First-principles data

monoclinic C10H12La2O16 in No. 14 was studied in r2SCAN+rVV10, where its number of electrons in occupied 2p states per C atom equals 2.2, its mean energy of the filled carbon 2p states measured from the valence band edge equals -5.65 eV, its number of electrons in occupied 2p states per O atom equals 4.6 and its mean energy of the filled oxygen 2p states measured from the valence band edge equals -3.09 eV.
tetragonal Pt4Cu3Si in No. 139 was studied in DFT-r2SCAN, where its number of electrons in occupied 5d states per Pt atom equals 9.1, its occupied Pt 5d band center relative to the Fermi level equals -3.65 eV, its number of electrons in occupied 3d states per Cu atom equals 9.7, its occupied Cu 3d band center relative to the Fermi level equals -2.51 eV, its number of electrons in occupied 3p states per Si atom equals 2.8 and its occupied Si 3p band center relative to the Fermi level equals -5.68 eV.
Within r2SCAN+rVV10, monoclinic Co2VTe6 in No. 12 is found to have a number of electrons in occupied 3d states per Co atom of 8.0, an occupied Co 3d band center relative to the Fermi level of -1.82 eV, a number of electrons in occupied 3d states per V atom of 3.9, an occupied V 3d band center relative to the Fermi level of -1.84 eV, a number of electrons in occupied 5s states per Te atom of 1.9 and an occupied Te 5s band center relative to the Fermi level of -11.46 eV.
tetragonal Rb2TeI4 in No. 139 was studied in r2SCAN+rVV10, where its number of electrons in occupied 4p states per Rb atom equals 6.0, its mean energy of the filled rubidium 4p states measured from the valence band edge equals -10.56 eV, its number of electrons in occupied 5s states per Te atom equals 2.0, its mean energy of the filled tellurium 5s states measured from the valence band edge equals -10.55 eV, its number of electrons in occupied 5p states per Te atom equals 3.8 and its mean energy of the filled tellurium 5p states measured from the valence band edge equals -2.35 eV.
tetragonal LaAu2GaAl in No. 129 was studied in DFT-r2SCAN, where its number of electrons in occupied 5d states per La atom equals 2.1, its occupied La 5d band center relative to the Fermi level equals -2.34 eV, its number of electrons in occupied 4f states per La atom equals 0.2, its occupied La 4f band center relative to the Fermi level equals -1.91 eV, its number of electrons in occupied 5d states per Au atom equals 9.5 and its occupied Au 5d band center relative to the Fermi level equals -5.22 eV.
Within r2SCAN+rVV10, monoclinic Rb3LaHo2Se6 in No. 12 is found to have a number of electrons in occupied 4p states per Se atom of 4.9 and a mean energy of the filled selenium 4p states measured from the valence band edge of -1.37 eV.
orthorhombic NiIr5 in No. 38 was studied in DFT-r2SCAN, where its number of electrons in occupied 3d states per Ni atom equals 8.7, its occupied Ni 3d band center relative to the Fermi level equals -2.24 eV, its number of electrons in occupied 5d states per Ir atom equals 7.9 and its occupied Ir 5d band center relative to the Fermi level equals -4.07 eV.
Within DFT-r2SCAN, orthorhombic Ba3Zn8 in No. 71 is found to have a number of electrons in occupied 5p states per Ba atom of 6.0, an occupied Ba 5p band center relative to the Fermi level of -13.83 eV, a number of electrons in occupied 3d states per Zn atom of 10 and an occupied Zn 3d band center relative to the Fermi level of -7.37 eV.
tetragonal Sc2Ni2Bi in No. 127 was studied in DFT-r2SCAN, where its number of electrons in occupied 6p states per Bi atom equals 3.7 and its occupied Bi 6p band center relative to the Fermi level equals -3.78 eV.
Within DFT-r2SCAN, Na2Pd(SeO4)2 in P-1 is found to have a number of electrons in occupied 4d states per Pd atom of 8.5, a mean energy of the filled palladium 4d states measured from the valence band edge of -1.28 eV, a number of electrons in occupied 4p states per Se atom of 1.4, a mean energy of the filled selenium 4p states measured from the valence band edge of -6.41 eV, a number of electrons in occupied 2p states per O atom of 4.9 and a mean energy of the filled oxygen 2p states measured from the valence band edge of -3.42 eV.
Ca2Rh3PtAs4 in P-4m2 was studied in DFT-r2SCAN, where its number of electrons in occupied 4d states per Rh atom equals 8.4, its occupied Rh 4d band center relative to the Fermi level equals -2.93 eV, its number of electrons in occupied 5d states per Pt atom equals 8.9, its occupied Pt 5d band center relative to the Fermi level equals -3.88 eV, its number of electrons in occupied 4s states per As atom equals 1.7 and its occupied As 4s band center relative to the Fermi level equals -12.00 eV.
LiCuP2O6 in C2/c was studied in DFT-r2SCAN, where its number of electrons in occupied 3d states per Cu atom equals 9.8, its mean energy of the filled copper 3d states measured from the valence band edge equals -0.89 eV, its number of electrons in occupied 3p states per P atom equals 1.0, its mean energy of the filled phosphorus 3p states measured from the valence band edge equals -7.98 eV, its number of electrons in occupied 2p states per O atom equals 4.8 and its mean energy of the filled oxygen 2p states measured from the valence band edge equals -5.84 eV.
Within r2SCAN+rVV10, orthorhombic (NH4)3Ta2(NH)3Cl7 in No. 63 is found to have a number of electrons in occupied 5d states per Ta atom of 2.6, a mean energy of the filled tantalum 5d states measured from the valence band edge of -3.44 eV, a number of electrons in occupied 2p states per N atom of 4.2, a mean energy of the filled nitrogen 2p states measured from the valence band edge of -5.67 eV, a number of electrons in occupied 1s states per H atom of 0.4 and a mean energy of the filled hydrogen 1s states measured from the valence band edge of -7.76 eV.
orthorhombic DyMn2 in No. 63 was studied in DFT-r2SCAN, where its number of electrons in occupied 5d states per Dy atom equals 2.5, its occupied Dy 5d band center relative to the Fermi level equals -1.64 eV, its number of electrons in occupied 3d states per Mn atom equals 5.5 and its occupied Mn 3d band center relative to the Fermi level equals -3.06 eV.
Within r2SCAN+U+rVV10, RbTl2TiI6 in P1 is found to have a number of electrons in occupied 4p states per Rb atom of 6.0, a mean energy of the filled rubidium 4p states measured from the valence band edge of -10.39 eV, a number of electrons in occupied 6s states per Tl atom of 2.0, a mean energy of the filled thallium 6s states measured from the valence band edge of -4.18 eV, a number of electrons in occupied 6p states per Tl atom of 0.9 and a number of electrons in occupied 3d states per Ti atom of 2.5.
triclinic C6H6CdN4 in No. 2 was studied in r2SCAN+rVV10, where its number of electrons in occupied 1s states per H atom equals 0.7 and its mean energy of the filled hydrogen 1s states measured from the valence band edge equals -5.75 eV.
hexagonal Na2LiSb in No. 194 was studied in r2SCAN+rVV10, where its number of electrons in occupied 5s states per Sb atom equals 1.7, its mean energy of the filled antimony 5s states measured from the valence band edge equals -8.09 eV, its number of electrons in occupied 5p states per Sb atom equals 4.8 and its mean energy of the filled antimony 5p states measured from the valence band edge equals -1.17 eV.
Within DFT-r2SCAN, hexagonal BaH6F8 in No. 190 is found to have a number of electrons in occupied 5p states per Ba atom of 6.0, a mean energy of the filled barium 5p states measured from the valence band edge of -7.88 eV, a number of electrons in occupied 1s states per H atom of 0.3, a mean energy of the filled hydrogen 1s states measured from the valence band edge of -4.86 eV, a number of electrons in occupied 2p states per F atom of 5.7 and a mean energy of the filled fluorine 2p states measured from the valence band edge of -1.33 eV.
Within r2SCAN+rVV10, monoclinic C9H3Co2FO6 in No. 15 is found to have a number of electrons in occupied 3d states per Co atom of 7.2, a mean energy of the filled cobalt 3d states measured from the valence band edge of -1.93 eV, a number of electrons in occupied 1s states per H atom of 0.6, a mean energy of the filled hydrogen 1s states measured from the valence band edge of -6.21 eV, a number of electrons in occupied 2p states per C atom of 2.3 and a mean energy of the filled carbon 2p states measured from the valence band edge of -5.70 eV.
trigonal Tl3CdNp2O9 in No. 164 was studied in r2SCAN+U, where its number of electrons in occupied 6d states per Np atom equals 1.7, its occupied Np 6d band center relative to the Fermi level equals -3.71 eV, its number of electrons in occupied 5f states per Np atom equals 3.6, its occupied Np 5f band center relative to the Fermi level equals -1.57 eV, its number of electrons in occupied 2p states per O atom equals 4.6 and its occupied O 2p band center relative to the Fermi level equals -2.15 eV.
rhombohedral Sr3MgIr8 in No. 160 was studied in DFT-r2SCAN, where its number of electrons in occupied 5d states per Ir atom equals 8.1 and its occupied Ir 5d band center relative to the Fermi level equals -2.63 eV.
tetragonal BiNiPtO6 in No. 102 was studied in r2SCAN+U, where its number of electrons in occupied 5d states per Pt atom equals 7.3, its mean energy of the filled platinum 5d states measured from the valence band edge equals -4.63 eV, its number of electrons in occupied 2p states per O atom equals 4.9 and its mean energy of the filled oxygen 2p states measured from the valence band edge equals -3.35 eV.
Within DFT-r2SCAN, trigonal Y2RuGa6 in No. 164 is found to have a number of electrons in occupied 4d states per Y atom of 2.1, an occupied Y 4d band center relative to the Fermi level of -2.76 eV, a number of electrons in occupied 4d states per Ru atom of 7.5, an occupied Ru 4d band center relative to the Fermi level of -2.30 eV, a number of electrons in occupied 4s states per Ga atom of 1.0 and an occupied Ga 4s band center relative to the Fermi level of -6.74 eV.
NiPd2Bi4 in C2/m was studied in DFT-r2SCAN, where its number of electrons in occupied 3d states per Ni atom equals 8.9, its occupied Ni 3d band center relative to the Fermi level equals -1.86 eV, its number of electrons in occupied 4d states per Pd atom equals 9.3, its occupied Pd 4d band center relative to the Fermi level equals -3.33 eV, its number of electrons in occupied 6s states per Bi atom equals 1.8 and its occupied Bi 6s band center relative to the Fermi level equals -11.09 eV.